Computed values

1. tetragonal EuCu$_4$P$_3$ (P4/mmm): DFT-PBEsol ħω_p (majority spin) 2.4 eV, majority-spin electron–phonon coupling constant λ 0.10, transport e-ph coupling strength of majority-spin electrons 0.12, spin-resolved plasma frequency (minority channel) 2.7 eV, N(E$_F$) for minority spin 0.14 per eV per atom, λ$_{ep}$ (minority spin) 0.39
2. eta-MgZn$_2$: DFT (r2SCAN) plasma energy ħω_p 5.3 eV, ⟨v_F²⟩^(1/2) 0.86 ×10⁶ m/s, total density of states at E$_F$ (spin up + spin down) 0.23 per eV per atom, electron-phonon coupling parameter λ$_{ep}$ 0.31, electron-phonon coupling parameter for transport 0.30, energy below which phonons contribute 50% of the transport coupling constant λ$_{tr}$ 16 meV
3. rhombohedral Hf$_2$PSe$_2$ (R-3m): DFT (r2SCAN) plasma energy ħω_p 3.8 eV, ⟨v_F²⟩^(1/2) 0.71 ×10⁶ m/s, total density of states at E$_F$ (spin up + spin down) 0.25 per eV per atom, electron-phonon coupling parameter λ$_{ep}$ 0.46, electron-phonon coupling parameter for transport 0.66, energy below which phonons contribute 50% of the transport coupling constant λ$_{tr}$ 9.9 meV
4. hexagonal Nb$_3$AsTe$_3$ (P6$_3$/m): PBEsol + spin-orbit coupling plasma energy ħω_p 1.7 eV, ⟨v_F²⟩^(1/2) 0.29 ×10⁶ m/s, ħω_ln 16 meV, coupling-weighted RMS phonon energy 19 meV, λ⟨ω²⟩ 81 meV², phonon energy ħω where cumulative λ(ω) reaches λ/2 16 meV
5. orthorhombic ScNbB$_4$ (Immm): DFT (r2SCAN) plasma energy ħω_p 4.2 eV, ⟨v_F²⟩^(1/2) 0.71 ×10⁶ m/s, total density of states at E$_F$ (spin up + spin down) 0.13 per eV per atom, electron-phonon coupling parameter λ$_{ep}$ 0.17, electron-phonon coupling parameter for transport 0.18, energy below which phonons contribute 50% of the transport coupling constant λ$_{tr}$ 39 meV
6. monoclinic La$_6$As$_2$P$_3$Se (C2/m): DFT (r2SCAN) plasma energy ħω_p 2.8 eV, ⟨v_F²⟩^(1/2) 0.64 ×10⁶ m/s, ħω_ln 18 meV, coupling-weighted RMS phonon energy 21 meV, λ⟨ω²⟩ 71 meV², phonon energy ħω where cumulative λ(ω) reaches λ/2 18 meV
7. tetragonal ScPd$_6$Sb (P4/mmm): PBEsol + spin-orbit coupling ω$_p$ (E ∥ a) 3.1 eV, Drude plasma energy ħω_p in the c direction 2.9 eV
8. orthorhombic zirconium digermanide (Cmcm): DFT (r2SCAN) ω$_p$ (E ∥ a) 4.0 eV, plasma energy ħω_p in the b direction 2.1 eV, Drude plasma energy ħω_p in the c direction 4.2 eV
9. orthorhombic nickel monophosphide (Cmc2$_1$): DFT (r2SCAN) plasma energy ħω_p 2.7 eV, ⟨v_F²⟩^(1/2) 0.32 ×10⁶ m/s, ħω_ln 21 meV, coupling-weighted RMS phonon energy 26 meV, λ⟨ω²⟩ 190 meV², phonon energy ħω where cumulative λ(ω) reaches λ/2 20 meV
10. tetragonal Ta$_5$Mo$_4$Mn (P4/mmm): DFT (r2SCAN) plasma energy ħω_p 6.7 eV, ⟨v_F²⟩^(1/2) 0.77 ×10⁶ m/s, ħω_ln 19 meV, coupling-weighted RMS phonon energy 22 meV, λ⟨ω²⟩ 110 meV², phonon energy ħω where cumulative λ(ω) reaches λ/2 21 meV
11. hexagonal Fe₄ErB (P6/mmm): DFT-PBEsol ħω_p (majority spin) 2.8 eV, majority-spin density of states at the Fermi level 0.31 per eV per atom, majority-spin electron–phonon coupling constant λ 0.23, transport e-ph coupling strength of majority-spin electrons 0.25, spin-resolved plasma frequency (minority channel) 1.9 eV, N(E$_F$) for minority spin 0.49 per eV per atom
12. hexagonal ThRhSn (P-62m): PBEsol + spin-orbit coupling ω$_p$ (E ∥ a) 1.6 eV, Drude plasma energy ħω_p in the c direction 2.8 eV